DFT results

initially clean Al(111) with 29.0 H atoms added per nm², recoil ejection of Al from the surface, kick along the outward normal to the Al atom, which has 6 Al-H and 1 Al-Al bonds to the surface and lies 1.93 Å below the highest atom, 0.83 nm² cell at 0 K
functional: r²SCAN
mean aluminum-hydrogen bond length to the surface before the kick: 1.75 Å
length of its Al-Al bond to the surface (before the kick): 2.63 Å
Bader partial charge on the recoil aluminum atom before it is kicked: 2.27 e
mean Bader charge on the bonded Al neighbors before the kick: 1.61 e
mean Bader charge on the bonded H neighbors before the kick: -0.78 e